RPBE//rev-vdW-DF2 gives CCCHO* → HCO* + C2* on Ir(100) an Ea from the adsorbed reactant of 0.76 eV.